At the rev-vdW-DF2 level, the band of the antisymmetric C-H stretch of CH3 bonded to C (2 modes per cell) at the reacting site after the step O-MoCl4* + AlEt3 → O-MoEtCl3* + AlEt2Cl (earlier: MoCl5 binds at O-H and loses Cl as HCl) on alpha-cristobalite SiO2 (101) surface carrying 4.9 × 10¹⁴ single silanols/cm² (cell area 1.6 nm²) (remark: not checked against measurements; the product may have lower forms) shows an IR band intensity per simulation cell (electric field along the surface normal) of 2.5 km/mol.